| formula | space group | case | method | remark | quadrupole coupling eQVzz/h of ⁹¹Zr [MHz] |
|---|---|---|---|---|---|
| monoclinic ZrO2 | P21/c | La on Zr's site next to a vacancy of O, charge 0, spin 1/2, on the O site with 3 Zr at a mean 2.09 Å, about C1 symmetry, nucleus: Zr with 6 O at 2.03 to 2.28 Å, with the most spin | PBEsol on HSE06 geometries | not checked against measurements; the sign means little, as η is near 1 | 45.2 |